DFT results

1. Nb$_4$AlC$_2$P [P$\bar{6}$m2]: r²SCAN DOS near E$_F$ (about ±0.2 eV) 0.372 states/eV per atom
2. CaPtAl (100) [P4/nmm], 10.5 Å slab: GGA-PBEsol DOS near E$_F$ (about ±0.2 eV) 0.594 states/eV per atom
3. VCo$_6$Ge$_6$ (10$\bar{1}$1) [P6/mmm], 11.2 Å slab: GGA-PBEsol DOS near E$_F$ (about ±0.2 eV) 0.798 states/eV per atom, spin polarization near the Fermi level 12.81 %, largest on-site spin moment 1.133 μB
4. Sc$_2$Zn$_2$Al (100) [P4/mbm], 6.7 Å slab: AM05 (remark: doubtful) DOS near E$_F$ (about ±0.2 eV) 0.983 states/eV per atom
5. Ni3Au2CuSn6 [P-3m1], (10-10) surface, 3.5 Å film: r²SCAN DOS near E$_F$ (about ±0.2 eV) 0.599 states/eV per atom
6. Ti3In [I4/mmm]: LDA DOS near E$_F$ (about ±0.2 eV) 1.010 states/eV per atom, average Fermi velocity 2.318 10⁵ m/s
7. Ni$_2$H (10$\bar{1}$0) [P$\bar{3}$m1], 10.9 Å slab: r2SCAN+rVV10 DOS near E$_F$ (about ±0.2 eV) 0.800 states/eV per atom, spin polarization near the Fermi level -58.04 %, largest on-site spin moment 0.733 μB
8. Y$_4$PdNi (001) [C2/c], 7.7 Å slab: AM05 DOS near E$_F$ (about ±0.2 eV) 1.258 states/eV per atom